Computed values

trigonal Ga₅AlP₃As₃ in P3m1, Zn atom occupying a Ga lattice site (Zn_Ga) (site 1 of 5), substituted fraction x = 1/15
functional: r²SCAN
theoretical maximum bandgap in the neighbourhood of the Fermi energy: 1.138 eV
theoretical E_LUMO − E_HOMO: 0.000 eV

tetragonal CrNi₅Zn₄ (110) in P4/mmm, 7.3-Å-thick slab
functional: PBEsol
remark: doubtful
density of states within about 0.2 eV of the Fermi energy: 0.639 states/eV per atom

CrPd14Te in P4/mmm, neutral Pd vacancy (site 4 of 5), 32-atom cell, from the pure elements
functional: r²SCAN
E_form: 0.57 eV

trigonal Li₂UN₂ (112̄0) in P3̄m1, 3.4-Å-thick slab
functional: HSEsol
ionisation energy: 2.46 eV

monoclinic ScIn₂AlO₆ in C2/m, N atom occupying an O lattice site (N_O) (3-fold site), substituted fraction x = 1/24
functional: TM
theoretical maximum bandgap in the neighbourhood of the Fermi energy: 1.704 eV
theoretical E_LUMO − E_HOMO: 1.704 eV

monoclinic ZrSnTe₄ in P2/m, isolated sheet, number of layers: 2
functional: r2SCAN+D3(BJ)
remark: doubtful: the cells may differ in a second way, such as a distortion that only some of them made, so their differences needn't come from the stated change
density of states within about 0.2 eV of the Fermi energy: 0.259 states/eV per atom

tetragonal LaTi₂Ir₂ in I4/mmm, neutral native Ti interstitial (Tiᵢ), supercell size: 25 atoms
functional: optB88-vdW
density of states within about 0.4 eV of the Fermi energy: 0.815 states/eV per atom

tetragonal PuPt₂Si₂ (100) in P4/nmm, 4.2-Å-thick slab
functional: PBEsol
remark: not the ground state
net magnetization: 1.10 μB/atom

orthorhombic Cu₂FeSiSe₄ in Fmm2, Ga atom occupying a Si lattice site (Ga_Si), substituted fraction x = 1/4
functional: BEEF-vdW
remark: doubtful
total magnetic moment per cell: 0.205 μ_B
largest local spin magnetic moment μ_spin: 3.133 μ_B

cubic AuAg₇ in Fm3̄m, neutral missing Au atom (V_Au), 32-atom cell, Au-rich growth conditions
functional: r²SCAN
E_form: 1.22 eV

tetragonal V₇Co in I4/mmm
functional: HSE12s
theoretical band gap: 0.00 eV

tetragonal Ca₆RuO₈ in I4/mmm, neutral Ru on the Ca site (Ru_Ca), 30-atom simulation cell, with respect to the elemental phases
functional: r²SCAN
remark: doubtful: the reference from which the result counts may be unsound
E_form: 5.83 eV

triclinic Al₁₁RhO₁₈ in P1, middle dopant–dopant configuration
functional: DD-RSH-CAM
remark: doubtful: the cells may differ in a second way, such as a distortion that only some of them made, so their differences needn't come from the stated change
theoretical maximum bandgap in the neighbourhood of the Fermi energy: 6.227 eV
theoretical E_LUMO − E_HOMO: 6.227 eV

TaNbNi2Al4 in Cm, (010) surface, 3.8 Å film
functional: r²SCAN
mean NN distance: 2.482 Å
height difference between the highest and lowest nuclei in the film: 2.782 Å
shortest interatomic distance d_min: 2.411 Å

CuFeSb, film, in (100) orientation,, thickness ~8 Å, Mn replacing the outermost Cu atoms
functional: PBEsol+DMFT
max. long-lived d moment (PM state): 3.824 μ_B
maximum short-time (τ = 0) d-shell moment: 3.916 μ_B

Cu2CdSnS2Se2 in Fmm2, Te substituting for Se, 1 in 8
functional: HSE12s+SOC
remark: doubtful
theoretical maximum bandgap in the neighbourhood of the Fermi energy: 0.994 eV

Hf4W2Al5Sn in P2/m, far pair
functional: HSE06
remark: doubtful: it includes the strain energy of another functional's geometry
E_int of the pair (< 0 for attraction): 0.154 eV

Ag2Cu3In in Cm, (010) surface, 9.1 Å film
functional: PBEsol
density of states within about 0.2 eV of the Fermi energy: 0.393 states/eV per atom

monoclinic Bi₃AsTe₃ (010) in P2₁/m, 4.3-Å-thick slab
functional: LDA
E_vac − E_CBM: 4.57 eV

tetragonal ordered Mg₀.₇₅Zn₀.₂₅Au (110) in P4/mmm, 9.2-Å-thick slab
functional: vdW-DF2
remark: doubtful: it includes the strain energy of another functional's geometry
surface energy γ: 0.48 J/m^2

NbPd, film, in (101) orientation,, approx. thickness: 9 Å, orientation: {111} (parent cubic basis), substitution: Cd for outermost Nb
functional: r²SCAN
WF: 4.26 eV

Ti4IrCu in P4/mmm, (110) surface, 4.2 Å film
functional: PBEsol
theoretical band gap: 0.00 eV

tetragonal Nb₅Ir₄Pd (110) in P4/mmm, 6.0-Å-thick slab
functional: PBEsol
WF: 4.49 eV

Co2CuAl3 in P4/mmm, (101) surface, 5.4 Å film
functional: PBEsol+DMFT
max. long-lived d moment (PM state): 0.511 μ_B
maximum short-time (τ = 0) d-shell moment: 1.431 μ_B
quasiparticle mass enhancement factor m*/mb: 1.647